Crystal  Symmetry  Functional  Mean atomic volume [A^3/atom]
AlCr2VB4  Pmmm  SevenNet-l3i5 (machine-learned potential)  9
Na2MgSiS4  I-42m  PET-MAD-S 1.6+D3(BJ) (machine-learned potential)  20
cadmium metaborate (CdB2O4)  Cccm  MACE-MPA-0 (machine-learned potential)  10
Ag2TeCl6  R-3  PET-OMAD-S+D3(BJ) (machine-learned potential)  23